Relaxed structures from a DFT study of Al substituting for Cu at the coincidence interface of Al-terminated θ-CuAl2(001) with N-terminated WC-type TaN(0001)

They can include metastable forms and reference structures, such as a clean host or a free molecule. Learned potentials proposed many of the starting structures, and made any amorphous part.

A periodic cell (Al71Cu34N60Ta45), relaxed in r2SCAN with the first 48 atoms held:
210
Lattice="6.0007 6.0007 0 -12.0015 6.0007 0 1.5852 -1.3009 23.6396" pbc="T T T"
Al -7.888 7.92 0.048
Al -6.101 5.564 0.121
Cu -2.649 1.955 0.207
Cu -4.348 3.861 0.344
Cu -5.014 10.534 0.313
Cu 1.982 3.506 0.373
Ta 2.414 3.296 19.545
Ta -8.792 6.501 19.523
Ta 0.441 1.294 19.583
Ta -2.379 2.1 19.61
Ta -5.167 2.895 19.628
Ta -8.007 3.704 19.608
Ta -0.363 4.107 19.622
Ta 4.445 5.267 19.611
Ta -6.003 5.741 19.588
Ta 1.62 6.073 19.624
Ta -3.972 7.672 19.572
Ta -6.811 8.509 19.629
Ta -4.737 10.483 19.587
Ta -3.17 4.881 19.679
Ta -1.151 6.881 19.659
N 3.539 2.09 20.931
N -4.884 4.519 20.934
N -5.588 7.357 20.91
N 1.65 0.088 20.95
N -1.157 0.886 21.026
N -3.944 1.644 20.988
N 0.851 2.896 20.973
N -1.916 3.66 20.967
N 5.71 4.121 21.015
N 2.834 4.846 21.013
N -7.643 5.353 20.952
N 0.045 5.705 20.963
N -2.757 6.54 20.968
N -3.585 9.213 20.992
N -0.752 8.518 21.182
Al 0.135 -0.305 21.998
Al -0.708 2.571 22.012
Al -6.489 4.3 21.966
Al 3.184 6.413 22.008
Al -2.411 8.03 22.04
Al -5.239 8.851 21.987
Al 2.431 3.262 22.124
Cu -4.394 6.072 22.137
Al -8.789 6.513 22.086
Al 0.871 7.958 22.419
Cu -2.256 4.601 22.759
Al 0.235 5.35 22.809
Cu -0.262 2.579 0.227
Cu 0.582 7.696 0.606
Cu 4.333 4.402 0.697
Cu -1.97 4.682 0.65
Cu -8.522 5.156 0.696
Cu -5.401 7.987 0.737
Al -10.37 6.818 1.014
Al 2.29 5.912 1.395
Al -3.916 6.054 1.686
Al -3.279 8.928 1.653
Al -1.089 0.72 1.804
Al -1.308 6.934 2.028
Al 0.141 4.26 2.108
Al -5.984 3.778 2.212
Al -3.152 2.722 2.313
Al -7.186 6.726 2.295
Al -8.899 8.743 2.408
Al -5.986 9.888 2.421
Cu 0.807 1.916 3.023
Cu -8.123 4.609 3.114
Cu -2.164 4.839 3.091
Cu 0.816 7.574 3.15
Cu 3.902 4.855 3.215
Cu -5.106 7.696 3.174
Al -9.25 6.707 4.242
Al -1.212 2.699 4.263
Al -4.298 3.784 4.44
Al 5.899 5.763 4.43
Al 2.86 6.747 4.42
Al -3.119 6.808 4.375
Al -4.164 9.785 4.383
Al 1.789 3.854 4.539
Al -6.122 5.663 4.486
Al -0.136 5.692 4.506
Al -1.206 8.662 4.464
Al -7.295 8.66 4.56
Cu -8.216 4.787 5.522
Cu -2.214 4.756 5.481
Cu -5.167 7.776 5.546
Cu 0.816 1.746 5.566
Cu 3.864 4.776 5.717
Cu 0.814 7.692 5.664
Al -3.106 2.74 6.564
Al -0.21 3.705 6.572
Al -4.245 5.685 6.657
Al -10.21 5.82 6.71
Al -3.164 8.775 6.733
Al -1.197 0.85 6.76
Al -6.23 3.806 6.751
Al -7.224 6.833 6.772
Al -1.3 6.759 6.779
Al -6.179 9.769 6.795
Al 2.791 2.727 6.881
Al 1.854 5.545 6.892
Cu -2.11 4.653 7.953
Cu -8.273 4.778 7.974
Cu -5.098 7.769 7.966
Al 0.889 7.703 8.173
Cu -4.365 3.975 8.617
Al 0.472 1.418 8.93
Al 4.24 5.119 8.855
Al -2.411 2.08 9.005
Al -8.839 6.881 9.027
Al -4.907 10.561 8.955
Al -0.029 4.198 9.111
Al -6.141 5.727 9.079
Al -3.396 6.402 9.093
Cu -6.741 3.214 9.21
Cu -6.98 8.69 9.184
Cu 2.383 3.295 9.293
Cu -0.974 6.607 9.322
Cu -3.206 8.866 9.256
Cu 1.879 5.903 9.365
Al -0.83 2.554 11.249
Al 4.027 3.682 11.234
Al -9.17 4.882 11.162
Al 5.995 5.739 11.193
Al -7.174 6.915 11.231
Al 0.526 7.247 11.233
Al -2.237 7.989 11.224
Al -5.154 8.904 11.169
Al 2.009 1.713 11.271
Al -6.302 4.102 11.343
Al 1.286 4.486 11.325
Al -1.53 5.239 11.297
Al 3.188 6.558 11.304
Al -4.391 6.023 11.372
N -1.172 0.901 12.314
N -7.593 5.286 12.303
N -10.376 6.089 12.307
N -5.559 7.32 12.296
N -8.363 8.085 12.336
N -0.739 8.466 12.349
N -3.56 9.29 12.326
N -6.361 10.104 12.3
N 0.837 2.883 12.355
N -1.901 3.713 12.391
N -4.822 4.539 12.421
N 2.869 4.876 12.367
N 0.06 5.678 12.387
N -2.746 6.481 12.359
N 2.013 7.634 12.405
Ta 0.424 1.293 13.8
Ta -2.385 2.114 13.774
Ta -5.149 2.89 13.785
Ta 2.443 3.285 13.816
Ta -0.357 4.09 13.832
Ta -3.166 4.875 13.787
Ta 4.438 5.298 13.804
Ta -5.982 5.703 13.813
Ta 1.64 6.085 13.835
Ta -8.775 6.487 13.787
Ta -1.157 6.887 13.83
Ta -3.962 7.7 13.797
Ta -6.762 8.499 13.789
Ta -1.973 9.688 13.795
Ta -4.769 10.496 13.78
N 1.625 0.09 15.223
N -1.177 0.899 15.236
N -3.971 1.699 15.246
N 3.635 2.092 15.226
N 0.83 2.888 15.245
N -1.974 3.697 15.246
N 5.633 4.096 15.228
N -4.773 4.497 15.239
N 2.841 4.894 15.249
N -7.579 5.289 15.232
N -2.77 6.49 15.248
N -5.568 7.304 15.234
N -0.766 8.496 15.246
N -3.57 9.295 15.229
N 0.028 5.699 15.27
Ta 0.426 1.29 16.688
Ta -2.371 2.094 16.704
Ta -5.17 2.894 16.712
Ta 2.432 3.293 16.688
Ta -7.965 3.686 16.697
Ta -0.373 4.094 16.716
Ta -3.171 4.891 16.719
Ta 4.435 5.294 16.7
Ta -5.969 5.692 16.697
Ta 1.632 6.096 16.717
Ta -8.771 6.489 16.672
Ta -1.167 6.893 16.724
Ta -3.966 7.686 16.695
Ta -6.767 8.495 16.692
Ta -4.769 10.489 16.686
N 1.616 0.094 18.1
N -1.175 0.892 18.124
N -3.976 1.701 18.146
N 3.626 2.1 18.098
N 0.822 2.89 18.112
N 5.63 4.094 18.127
N 2.838 4.899 18.125
N -7.579 5.294 18.111
N -5.588 7.308 18.112
N -0.771 8.5 18.149
N -3.57 9.291 18.116
N -1.981 3.697 18.152
N -4.776 4.498 18.151
N 0.026 5.701 18.151
N -2.764 6.478 18.152

A periodic cell (Al71Cu34N60Ta45), relaxed in r2SCAN with the first 48 atoms held:
210
Lattice="6.0007 6.0007 0 -12.0015 6.0007 0 1.5852 -1.3009 23.6396" pbc="T T T"
Al -7.888 7.92 0.048
Al -6.101 5.564 0.121
Cu -2.649 1.955 0.207
Cu -4.348 3.861 0.344
Cu -5.014 10.534 0.313
Cu 1.982 3.506 0.373
Ta 2.414 3.296 19.545
Ta -8.792 6.501 19.523
Ta 0.441 1.294 19.583
Ta -2.379 2.1 19.61
Ta -5.167 2.895 19.628
Ta -8.007 3.704 19.608
Ta -0.363 4.107 19.622
Ta 4.445 5.267 19.611
Ta -6.003 5.741 19.588
Ta 1.62 6.073 19.624
Ta -3.972 7.672 19.572
Ta -6.811 8.509 19.629
Ta -4.737 10.483 19.587
Ta -3.17 4.881 19.679
Ta -1.151 6.881 19.659
N 3.539 2.09 20.931
N -4.884 4.519 20.934
N -5.588 7.357 20.91
N 1.65 0.088 20.95
N -1.157 0.886 21.026
N -3.944 1.644 20.988
N 0.851 2.896 20.973
N -1.916 3.66 20.967
N 5.71 4.121 21.015
N 2.834 4.846 21.013
N -7.643 5.353 20.952
N 0.045 5.705 20.963
N -2.757 6.54 20.968
N -3.585 9.213 20.992
N -0.752 8.518 21.182
Al 0.135 -0.305 21.998
Al -0.708 2.571 22.012
Al -6.489 4.3 21.966
Al 3.184 6.413 22.008
Al -2.411 8.03 22.04
Al -5.239 8.851 21.987
Al 2.431 3.262 22.124
Cu -4.394 6.072 22.137
Al -8.789 6.513 22.086
Al 0.871 7.958 22.419
Cu -2.256 4.601 22.759
Al 0.235 5.35 22.809
Cu -0.267 2.595 0.232
Cu 0.589 7.693 0.606
Cu 4.338 4.401 0.696
Cu -1.961 4.681 0.665
Cu -8.524 5.174 0.699
Cu -5.379 7.982 0.732
Al -10.373 6.828 1.017
Al 2.3 5.917 1.406
Al -3.254 8.932 1.647
Al -3.906 6.036 1.703
Al -1.071 0.718 1.79
Al -1.292 6.938 2.042
Al 0.16 4.261 2.134
Al -5.948 3.787 2.227
Al -3.098 2.745 2.32
Al -7.163 6.744 2.297
Al -8.894 8.748 2.412
Al -5.966 9.88 2.415
Cu 0.819 1.915 3.048
Cu -8.092 4.617 3.112
Cu -2.119 4.845 3.125
Cu 0.853 7.575 3.137
Cu 3.928 4.859 3.199
Cu -5.07 7.703 3.175
Al -9.222 6.714 4.257
Al -1.158 2.735 4.352
Al -4.246 3.814 4.449
Al 5.94 5.775 4.407
Al -3.091 6.801 4.4
Al 2.907 6.761 4.399
Al -4.13 9.792 4.38
Al -6.085 5.678 4.479
Al -0.095 5.691 4.543
Al -7.254 8.66 4.546
Al -1.176 8.668 4.465
Al 1.806 3.844 4.564
Cu -8.176 4.787 5.521
Cu -2.161 4.756 5.529
Cu 0.848 1.754 5.599
Cu 0.857 7.717 5.633
Cu -5.124 7.787 5.554
Cu 3.905 4.773 5.673
Al -3.058 2.724 6.56
Al -1.151 0.804 6.75
Al -4.212 5.698 6.708
Al -10.176 5.811 6.713
Al -3.113 8.786 6.748
Al -0.143 3.68 6.81
Al -6.163 3.827 6.751
Al 1.912 5.555 6.847
Al -1.271 6.754 6.785
Al -7.193 6.855 6.75
Al -6.155 9.787 6.784
Al 2.839 2.744 6.883
Cu -2.141 4.673 7.999
Cu -8.201 4.807 7.957
Cu -5.061 7.826 7.978
Al 0.93 7.672 8.11
Al 0.523 1.496 8.895
Al 4.193 5.122 8.861
Al -2.25 2.043 8.964
Al -8.836 6.884 9.028
Al -4.938 10.602 8.959
Al -4.241 3.974 9.078
Al -6.173 5.859 9.076
Al -3.306 6.549 9.084
Cu -6.65 3.233 9.189
Cu -6.984 8.704 9.176
Cu 2.378 3.293 9.281
Cu -0.216 3.931 9.306
Cu 1.804 5.841 9.325
Cu -0.878 6.555 9.309
Cu -3.169 8.989 9.296
Al 4.01 3.689 11.235
Al -9.183 4.883 11.179
Al 5.981 5.742 11.19
Al -7.182 6.921 11.247
Al 0.522 7.241 11.238
Al -2.227 7.978 11.219
Al -5.16 8.91 11.17
Al 2.008 1.71 11.274
Al -0.829 2.553 11.284
Al -6.313 4.11 11.347
Al 1.24 4.468 11.266
Al -1.519 5.203 11.257
Al 3.168 6.54 11.274
Al -4.389 6.021 11.354
N -1.182 0.898 12.308
N -7.598 5.286 12.301
N -10.382 6.088 12.309
N -2.749 6.473 12.345
N -5.56 7.32 12.292
N -8.368 8.086 12.337
N -0.745 8.469 12.343
N -3.571 9.291 12.338
N -6.369 10.104 12.3
N 0.837 2.875 12.363
N -1.913 3.71 12.401
N -4.829 4.544 12.422
N 2.849 4.872 12.355
N 0.049 5.672 12.386
N 2.011 7.629 12.394
Ta 0.419 1.29 13.802
Ta -2.393 2.11 13.772
Ta -5.154 2.889 13.78
Ta 2.436 3.285 13.813
Ta -0.362 4.088 13.83
Ta -3.17 4.874 13.784
Ta 4.429 5.297 13.799
Ta -5.985 5.705 13.813
Ta 1.633 6.08 13.826
Ta -8.779 6.487 13.79
Ta -1.163 6.883 13.823
Ta -3.966 7.699 13.794
Ta -6.767 8.501 13.789
Ta -1.978 9.687 13.796
Ta -4.775 10.495 13.781
N 1.621 0.089 15.224
N -1.182 0.898 15.235
N -3.976 1.696 15.242
N 3.631 2.092 15.226
N 0.826 2.887 15.245
N -1.979 3.695 15.245
N 5.628 4.096 15.228
N -4.777 4.496 15.237
N 2.835 4.893 15.245
N -7.582 5.288 15.233
N -2.774 6.489 15.245
N -5.572 7.304 15.235
N -0.77 8.495 15.243
N -3.574 9.294 15.229
N 0.023 5.698 15.267
Ta 0.422 1.289 16.688
Ta -2.375 2.093 16.703
Ta -5.173 2.893 16.71
Ta 2.429 3.293 16.687
Ta -7.967 3.685 16.697
Ta -0.376 4.093 16.715
Ta -3.173 4.891 16.717
Ta 4.432 5.294 16.698
Ta -5.971 5.692 16.696
Ta 1.629 6.096 16.714
Ta -8.774 6.488 16.673
Ta -1.17 6.892 16.722
Ta -3.968 7.685 16.694
Ta -6.77 8.494 16.692
Ta -4.772 10.488 16.686
N 1.615 0.093 18.101
N -1.177 0.891 18.124
N -3.978 1.7 18.145
N 3.624 2.1 18.098
N 0.82 2.89 18.112
N 5.629 4.094 18.127
N 2.836 4.899 18.125
N -7.58 5.293 18.111
N 0.024 5.7 18.15
N -5.589 7.308 18.112
N -0.772 8.499 18.148
N -3.571 9.29 18.115
N -1.983 3.697 18.152
N -4.777 4.497 18.151
N -2.765 6.478 18.151

A periodic cell (Al71Cu34N60Ta45), relaxed in r2SCAN with the first 48 atoms held:
210
Lattice="6.0007 6.0007 0 -12.0015 6.0007 0 1.5852 -1.3009 23.6396" pbc="T T T"
Al -7.888 7.92 0.048
Al -6.101 5.564 0.121
Cu -2.649 1.955 0.207
Cu -4.348 3.861 0.344
Cu -5.014 10.534 0.313
Cu 1.982 3.506 0.373
Ta 2.414 3.296 19.545
Ta -8.792 6.501 19.523
Ta 0.441 1.294 19.583
Ta -2.379 2.1 19.61
Ta -5.167 2.895 19.628
Ta -8.007 3.704 19.608
Ta -0.363 4.107 19.622
Ta 4.445 5.267 19.611
Ta -6.003 5.741 19.588
Ta 1.62 6.073 19.624
Ta -3.972 7.672 19.572
Ta -6.811 8.509 19.629
Ta -4.737 10.483 19.587
Ta -3.17 4.881 19.679
Ta -1.151 6.881 19.659
N 3.539 2.09 20.931
N -4.884 4.519 20.934
N -5.588 7.357 20.91
N 1.65 0.088 20.95
N -1.157 0.886 21.026
N -3.944 1.644 20.988
N 0.851 2.896 20.973
N -1.916 3.66 20.967
N 5.71 4.121 21.015
N 2.834 4.846 21.013
N -7.643 5.353 20.952
N 0.045 5.705 20.963
N -2.757 6.54 20.968
N -3.585 9.213 20.992
N -0.752 8.518 21.182
Al 0.135 -0.305 21.998
Al -0.708 2.571 22.012
Al -6.489 4.3 21.966
Al 3.184 6.413 22.008
Al -2.411 8.03 22.04
Al -5.239 8.851 21.987
Al 2.431 3.262 22.124
Cu -4.394 6.072 22.137
Al -8.789 6.513 22.086
Al 0.871 7.958 22.419
Cu -2.256 4.601 22.759
Al 0.235 5.35 22.809
Cu -0.266 2.596 0.229
Cu 0.589 7.694 0.595
Cu 4.342 4.393 0.698
Cu -1.959 4.681 0.659
Cu -8.521 5.171 0.698
Cu -5.378 7.985 0.729
Al -10.365 6.828 1.017
Al 2.308 5.916 1.389
Al -3.254 8.932 1.65
Al -3.904 6.033 1.702
Al -1.058 0.706 1.774
Al -1.284 6.939 2.028
Al 0.171 4.261 2.128
Al -5.944 3.789 2.217
Al -3.07 2.742 2.319
Al -7.163 6.746 2.294
Al -8.887 8.75 2.41
Al -5.959 9.887 2.42
Cu 0.825 1.914 3.045
Cu -8.085 4.622 3.108
Cu -2.102 4.851 3.113
Cu 0.87 7.574 3.117
Cu 3.933 4.86 3.199
Cu -5.069 7.707 3.169
Al -9.218 6.72 4.251
Al -1.141 2.744 4.351
Al -4.221 3.83 4.414
Al 5.941 5.778 4.42
Al -3.078 6.814 4.373
Al 2.923 6.767 4.398
Al -1.168 8.665 4.438
Al -4.12 9.794 4.379
Al -6.07 5.688 4.465
Al -0.072 5.699 4.528
Al -7.249 8.658 4.548
Al 1.814 3.839 4.565
Cu -8.166 4.792 5.511
Cu -2.135 4.784 5.51
Cu -5.112 7.793 5.545
Cu 0.85 1.754 5.602
Cu 0.878 7.721 5.611
Cu 3.914 4.776 5.673
Al -3.04 2.77 6.537
Al -6.108 3.862 6.644
Al -4.165 5.732 6.682
Al -10.17 5.809 6.701
Al -1.173 0.832 6.764
Al -0.131 3.683 6.813
Al 1.923 5.539 6.843
Al -1.23 6.781 6.779
Al -7.176 6.855 6.76
Al -3.104 8.774 6.757
Al -6.148 9.786 6.782
Al 2.844 2.738 6.885
Cu -8.191 4.79 7.939
Cu -2.099 4.703 7.98
Cu -5.07 7.807 7.96
Al 1.033 7.676 8.093
Cu -4.38 3.986 8.571
Al 0.508 1.505 8.899
Al 4.184 5.146 8.869
Al -2.304 2.221 8.99
Al -8.829 6.865 9.029
Al -4.985 10.672 8.954
Al -6.096 5.806 9.077
Al -3.313 6.492 9.098
Al -0.889 9.069 9.108
Cu -6.985 8.694 9.169
Cu 2.373 3.288 9.28
Cu -0.219 3.935 9.316
Cu 1.798 5.826 9.326
Cu -0.832 6.533 9.298
Cu -3.327 8.984 9.334
Al 4.003 3.688 11.23
Al -9.195 4.895 11.184
Al 5.968 5.753 11.198
Al -7.184 6.912 11.233
Al -5.186 8.913 11.176
Al 2.007 1.712 11.269
Al -0.831 2.552 11.287
Al 1.24 4.466 11.271
Al -1.531 5.201 11.256
Al 3.165 6.552 11.259
Al 0.509 7.231 11.26
Al -2.293 8.006 11.27
Al -6.31 4.117 11.352
Al -4.396 6.022 11.356
N -1.188 0.901 12.311
N -7.603 5.285 12.305
N -10.388 6.089 12.31
N -5.567 7.32 12.296
N -8.37 8.085 12.337
N -0.754 8.467 12.347
N -3.575 9.291 12.348
N -6.373 10.105 12.297
N 0.834 2.875 12.365
N -1.917 3.711 12.403
N -4.827 4.54 12.417
N 2.846 4.874 12.355
N 0.041 5.672 12.387
N -2.752 6.473 12.354
N 2.007 7.629 12.395
Ta 0.417 1.29 13.803
Ta -2.396 2.109 13.774
Ta -5.157 2.888 13.782
Ta 2.433 3.285 13.813
Ta -0.366 4.088 13.832
Ta -3.174 4.873 13.786
Ta 4.425 5.297 13.798
Ta -5.988 5.703 13.813
Ta 1.631 6.08 13.827
Ta -8.782 6.487 13.79
Ta -1.166 6.883 13.828
Ta -3.972 7.698 13.802
Ta -6.771 8.499 13.79
Ta -1.981 9.688 13.802
Ta -4.779 10.495 13.784
N 1.619 0.089 15.225
N -1.184 0.898 15.236
N -3.978 1.696 15.243
N 3.629 2.092 15.226
N 0.824 2.887 15.246
N -1.982 3.695 15.246
N 5.626 4.096 15.228
N -4.779 4.495 15.238
N 2.833 4.893 15.245
N -7.584 5.288 15.235
N -2.777 6.488 15.249
N -5.575 7.303 15.236
N -0.772 8.495 15.246
N -3.577 9.294 15.233
N 0.021 5.698 15.268
Ta 0.421 1.289 16.689
Ta -2.376 2.093 16.703
Ta -5.175 2.892 16.711
Ta 2.427 3.293 16.688
Ta -7.969 3.685 16.699
Ta -0.377 4.093 16.715
Ta -3.175 4.89 16.718
Ta 4.43 5.294 16.698
Ta -5.973 5.691 16.697
Ta 1.628 6.095 16.715
Ta -8.775 6.488 16.673
Ta -1.172 6.892 16.724
Ta -3.97 7.685 16.696
Ta -6.772 8.494 16.692
Ta -4.774 10.488 16.688
N 1.614 0.093 18.101
N -1.178 0.891 18.124
N -3.979 1.7 18.145
N 3.623 2.1 18.098
N 0.819 2.89 18.113
N 5.628 4.094 18.127
N 2.835 4.899 18.125
N -7.581 5.294 18.111
N -5.59 7.308 18.113
N -0.773 8.499 18.149
N -3.572 9.29 18.116
N -1.984 3.697 18.152
N -4.778 4.497 18.151
N 0.024 5.7 18.15
N -2.766 6.477 18.152

A periodic cell (Al71Cu34N60Ta45), relaxed in r2SCAN with the first 48 atoms held:
210
Lattice="6.0007 6.0007 0 -12.0015 6.0007 0 1.5852 -1.3009 23.6396" pbc="T T T"
Al -7.888 7.92 0.048
Al -6.101 5.564 0.121
Cu -2.649 1.955 0.207
Cu -4.348 3.861 0.344
Cu -5.014 10.534 0.313
Cu 1.982 3.506 0.373
Ta 2.414 3.296 19.545
Ta -8.792 6.501 19.523
Ta 0.441 1.294 19.583
Ta -2.379 2.1 19.61
Ta -5.167 2.895 19.628
Ta -8.007 3.704 19.608
Ta -0.363 4.107 19.622
Ta 4.445 5.267 19.611
Ta -6.003 5.741 19.588
Ta 1.62 6.073 19.624
Ta -3.972 7.672 19.572
Ta -6.811 8.509 19.629
Ta -4.737 10.483 19.587
Ta -3.17 4.881 19.679
Ta -1.151 6.881 19.659
N 3.539 2.09 20.931
N -4.884 4.519 20.934
N -5.588 7.357 20.91
N 1.65 0.088 20.95
N -1.157 0.886 21.026
N -3.944 1.644 20.988
N 0.851 2.896 20.973
N -1.916 3.66 20.967
N 5.71 4.121 21.015
N 2.834 4.846 21.013
N -7.643 5.353 20.952
N 0.045 5.705 20.963
N -2.757 6.54 20.968
N -3.585 9.213 20.992
N -0.752 8.518 21.182
Al 0.135 -0.305 21.998
Al -0.708 2.571 22.012
Al -6.489 4.3 21.966
Al 3.184 6.413 22.008
Al -2.411 8.03 22.04
Al -5.239 8.851 21.987
Al 2.431 3.262 22.124
Cu -4.394 6.072 22.137
Al -8.789 6.513 22.086
Al 0.871 7.958 22.419
Cu -2.256 4.601 22.759
Al 0.235 5.35 22.809
Cu -0.264 2.593 0.237
Cu 0.592 7.694 0.604
Cu 4.333 4.401 0.692
Cu -1.958 4.68 0.663
Cu -8.523 5.167 0.691
Cu -5.383 7.982 0.725
Al -10.362 6.826 1.02
Al 2.303 5.918 1.399
Al -3.262 8.927 1.634
Al -3.901 6.036 1.696
Al -1.064 0.704 1.778
Al -1.286 6.941 2.039
Al 0.168 4.268 2.133
Al -5.941 3.788 2.223
Al -3.086 2.739 2.323
Al -7.172 6.74 2.289
Al -8.894 8.754 2.407
Al -5.986 9.869 2.411
Cu 0.813 1.921 3.04
Cu -8.095 4.607 3.091
Cu -2.112 4.849 3.118
Cu 0.858 7.577 3.137
Cu 3.921 4.861 3.207
Cu -5.076 7.694 3.159
Al -9.234 6.703 4.213
Al -1.162 2.743 4.357
Al -4.245 3.808 4.435
Al 5.928 5.788 4.403
Al -3.087 6.81 4.382
Al 2.905 6.771 4.406
Al -4.137 9.789 4.352
Al -6.091 5.662 4.461
Al -0.088 5.698 4.545
Al -1.172 8.663 4.453
Al 1.808 3.854 4.568
Al -7.284 8.65 4.554
Cu -8.187 4.775 5.495
Cu -2.158 4.77 5.516
Cu -5.141 7.776 5.521
Cu 0.833 1.768 5.595
Cu 3.904 4.78 5.691
Cu 0.849 7.719 5.653
Al -3.096 2.773 6.576
Al -6.194 3.807 6.743
Al -4.211 5.689 6.659
Al -10.159 5.843 6.675
Al -7.231 6.815 6.732
Al -3.127 8.759 6.726
Al -6.071 9.851 6.701
Al -1.197 0.86 6.751
Al -0.139 3.703 6.808
Al -1.244 6.764 6.802
Al 2.817 2.732 6.877
Al 1.909 5.608 6.854
Cu -8.244 4.766 7.932
Cu -5.101 7.784 7.915
Cu -2.117 4.702 7.985
Al 0.94 7.728 8.199
Cu -4.372 4.011 8.645
Al 0.482 1.532 8.905
Al 4.183 5.257 8.903
Al -4.916 10.684 8.94
Al -2.31 2.251 9.005
Al -8.928 6.771 9.047
Al -7.026 8.655 9.046
Al -6.152 5.746 9.065
Al -3.375 6.473 9.084
Cu -6.766 3.2 9.196
Cu 2.428 3.276 9.294
Cu -0.211 3.958 9.313
Cu 1.762 5.819 9.327
Cu -0.913 6.564 9.316
Cu -3.268 8.939 9.279
Al -9.183 4.873 11.187
Al 5.973 5.75 11.19
Al -7.179 6.9 11.248
Al 0.516 7.23 11.242
Al -2.223 7.965 11.194
Al -5.157 8.916 11.194
Al 2.007 1.708 11.277
Al -0.823 2.55 11.286
Al 4.005 3.713 11.269
Al -6.304 4.093 11.333
Al 1.243 4.469 11.274
Al -1.521 5.203 11.262
Al 3.167 6.556 11.259
Al -4.386 6.023 11.361
N -1.183 0.902 12.315
N -7.596 5.281 12.302
N -10.386 6.088 12.314
N -5.562 7.318 12.298
N -8.364 8.084 12.335
N -0.746 8.464 12.343
N -3.571 9.295 12.341
N -6.369 10.109 12.308
N 0.84 2.876 12.364
N -1.911 3.71 12.403
N -4.827 4.539 12.413
N 2.847 4.878 12.364
N 0.049 5.672 12.39
N -2.747 6.476 12.351
N 2.01 7.629 12.392
Ta 0.42 1.291 13.804
Ta -2.392 2.11 13.773
Ta -5.153 2.888 13.779
Ta 2.437 3.285 13.816
Ta -0.362 4.089 13.833
Ta -3.17 4.873 13.784
Ta 4.429 5.3 13.803
Ta -5.984 5.702 13.811
Ta 1.634 6.081 13.828
Ta -8.779 6.487 13.79
Ta -1.163 6.884 13.825
Ta -3.965 7.699 13.795
Ta -6.767 8.498 13.792
Ta -1.977 9.685 13.794
Ta -4.776 10.497 13.786
N 1.622 0.09 15.226
N -1.182 0.899 15.238
N -3.976 1.697 15.243
N 3.632 2.091 15.228
N 0.827 2.887 15.247
N -1.979 3.696 15.246
N 5.629 4.096 15.23
N -4.776 4.495 15.236
N 2.835 4.893 15.248
N -7.582 5.287 15.233
N -2.774 6.488 15.246
N -5.571 7.303 15.234
N -0.769 8.495 15.244
N -3.573 9.294 15.23
N 0.024 5.698 15.269
Ta 0.423 1.29 16.689
Ta -2.375 2.094 16.703
Ta -5.173 2.893 16.709
Ta 2.429 3.293 16.689
Ta -7.967 3.685 16.697
Ta -0.376 4.093 16.715
Ta -3.173 4.891 16.717
Ta 4.432 5.294 16.7
Ta -5.971 5.691 16.696
Ta 1.629 6.096 16.715
Ta -8.773 6.488 16.673
Ta -1.17 6.892 16.723
Ta -3.968 7.685 16.694
Ta -6.769 8.494 16.693
Ta -4.771 10.488 16.687
N 1.615 0.093 18.101
N -1.176 0.892 18.124
N -3.978 1.7 18.146
N 3.624 2.1 18.098
N 0.82 2.89 18.113
N 5.629 4.094 18.128
N 2.836 4.899 18.126
N -7.58 5.293 18.111
N -5.589 7.308 18.112
N -0.772 8.499 18.148
N -3.57 9.29 18.116
N -1.982 3.697 18.152
N -4.777 4.497 18.151
N 0.025 5.701 18.15
N -2.765 6.478 18.152
